Computed values

At the PET-OMat-S (machine-learned potential) level, ordered Hg0.2Zn0.8Se0.6Te0.4 [Imm2, orthorhombic] shows a formation energy from the elements of -0.5 eV atom⁻¹.

According to rev-vdW-DF2, ordered Cs0.25K0.25Rb0.5LiTe [I4mm, tetragonal] has a formation energy from the elements of -1.1 eV atom⁻¹.

At the MACE-MPA-0 (machine-learned potential) level, ordered Cd0.75Hg0.25SbAs0.5P0.5 [Cm, monoclinic] shows a formation energy from the elements of 0.1 eV atom⁻¹.

According to DFT-HSE06, ordered Sn0.5Si0.5O2 [C2221, orthorhombic] has a formation energy from the elements of -2.1 eV atom⁻¹.

At the vdW-DF2 level, Sn2Sr [I41/amd, tetragonal] shows a formation energy from the elements of -0.4 eV atom⁻¹.

According to optB88-vdW, Al3Cu3Ir2 [P-62m, hexagonal] has a formation energy from the elements of -0.5 eV atom⁻¹.

According to DFT-HSE06, YCaLiF6 [P3, trigonal] has a formation energy from the elements of -3.9 eV atom⁻¹.

At the DFT (LDA) level, ordered W0.5Mo0.5SeS [P1, triclinic] (remark: doubtful: it includes the strain energy of another functional's geometry) shows a formation energy from the elements of -0.9 eV atom⁻¹.

At the BLYP level, CaC2N2SeS [P-1] (remark: doubtful: it includes the strain energy of another functional's geometry) shows a formation energy from the elements of -0.5 eV atom⁻¹.

At the DFT (LDA) level, ZnCsSbBr6 [P312, trigonal] (remark: doubtful: it includes the strain energy of another functional's geometry) shows a formation energy from the elements of -1.2 eV atom⁻¹.

At the DFT-PBEsol level, ordered GaP0.25As0.25Sb0.5 [Pmm2, orthorhombic] shows a formation energy from the elements of -0.2 eV atom⁻¹.

According to DFT-HSE06, La6Al2NO [Fm-3m] (remark: doubtful: it includes the strain energy of another functional's geometry) has a formation energy from the elements of -1.2 eV atom⁻¹.

According to r2SCAN+rVV10, SnInY2 [Amm2, orthorhombic] (remark: doubtful: it includes the strain energy of another functional's geometry) has a formation energy from the elements of -0.8 eV atom⁻¹.

According to optB86b-vdW, HfCuAgSe3 [Cmcm, orthorhombic] (remark: doubtful: it includes the strain energy of another functional's geometry) has a formation energy from the elements of -0.7 eV atom⁻¹.

According to DFT-r2SCAN, Zn3YMg2 [P4/mmm, tetragonal] has a formation energy from the elements of -0.2 eV atom⁻¹.

According to DFT-PBEsol, Ag2PbO2 (silver plumbite) [C2/c, monoclinic] has a formation energy from the elements of -0.5 eV atom⁻¹.